DFT results

crystal	space group	system	method	remark	result
Si	Fd-3m, no. 227	shear plane (110), shear direction [1-10], remaining stresses zero	r2SCAN	-	lowest phonon frequency (over a small supercell's wavevectors without the translations, negative if imaginary, at 28% shear strain) 3.51 THz
(111) surface of iridium with 25% of its fcc hollows occupied by oxygen in a 2×2 superstructure	-	C atom (in CF; bonded to F, and to O and Ir of the surface) of reacted CF2 (split into CF (on Ir and O) and F (on Ir)), at a coverage of 0.98/nm²	r²SCAN+rVV10	other products may be lower	bond length C-F 1.32 Å; bond length C-O (to the surface) 1.24 Å; bond length C-Ir (to the surface) 1.98 Å; height above the adsorbate-free surface's top heavy atom 0.7 Å
chlorination of AlH(CH3)2* to AlH(CH3)2Cl* by adsorbed scandocene chloride leaving Cp2Sc* on the Al/Sc-terminated (111) face of Al3Sc	-	-	harmonic transition-state theory on optB88-vdW//rev-vdW-DF2	the same calculation in rev-vdW-DF2 missed its lab check on barriers; the path may rise further; only an estimate, as no saddle converged; further bonds break past the saddle	log10 of the forward rate constant in s⁻¹ (200 °C, per site at unit coverages) 5.9; log10 of the forward rate constant in s⁻¹ (300 °C, per site at unit coverages) 7.1; log10 of the forward rate constant in s⁻¹ (400 °C, per site at unit coverages) 8.0; log10 of the backward rate constant in s⁻¹ (300 °C, per site at unit coverages) 8.2
a-SiO2 (4.1 OH/nm²)	-	band of the C-C stretch of CH bonded to two C (mixed with the bend of CH bonded to two C; the highest in wavenumber of 4 such; 2 modes per cell) at the reacting site after the step O-H* + SiPh(OMe)3 → O-SiPh(OMe)2* + MeOH, A_cell = 1.5 nm²	r²SCAN+rVV10	not checked against measurements; one small patch, and a learned potential made the glass; the product may have lower forms	infrared intensity (per cell, field normal to the surface) 0.7 km/mol